Computed values

When the (100) face of PrCoGe3 [#107] (4.2 Å film) is calculated with PBEsol+SOC (remark: doubtful), the magnetization M is 0.31 Bohr magnetons per atom.
We ran GGA-PBEsol on a neutral hafnium self-interstitial in Hf3GeN2 [#194] (48-atom cell, from the pure elements) (remark: doubtful) and found that its ΔEf is 3.02 eV.
We ran optB88-vdW on Sb substituting for Ge (4-fold site) in BaIrGe3 [I4mm] (1 in 15) and found that its density of electronic states g(E) within roughly 0.4 eV on either side of the Fermi level is 0.362 states/eV per atom.
When Ru4NiAl5 [#123] is calculated with BEEF-vdW, the density of electronic states g(E) within roughly 0.2 eV on either side of the Fermi level is 0.638 states/eV per atom.
When a sheet of WReS4 is calculated with optB88-vdW, the WF is 4.56 eV.
We ran GGA-PBEsol on KTlS3 [#9] and found that its lattice parameter a is 7.049 Å, its b is 10.10 Å and its cell length c is 7.137 Å.
When molybdenum-site aluminum (site 2 of 2) in ordered W0.5Mo0.5S2 [#160] (16.7% Al) is calculated with r²SCAN (remark: doubtful), the total spin moment ms of the cell is 0.207 μB and the maximum site-projected spin moment is 0.062 μB.
We ran r2SCAN+D3(BJ) on a 2D sheet of ScSbSeTe2 [#12] (1 layer) and found that its average electron effective mass is 0.43 m_0.
We ran GGA-PBEsol on the (10-10) face of Zr2VCo3 [#194] (8.7 Å film) and found that its surface energy is 2.52 J/m².
When Sr8Mg4In12Al15Cd [#119] is calculated with r²SCAN, the lattice parameter a is 9.203 Å and the cell length c is 23.79 Å.
When the (110) surface of HgZnS2 [Pmn21] (10.6 Å film) is calculated with HSE, the average nearest-neighbor distance ⟨dNN⟩ is 2.329 Å, the distance between the top and bottom atomic planes of the slab is 9.957 Å and the smallest interatomic separation is 2.154 Å.
We ran TM on the (110) face of CuAuSn [#216] (10.7 Å film) (remark: doubtful) and found that its density of electronic states g(E) within roughly 0.2 eV on either side of the Fermi level is 0.404 states/eV per atom.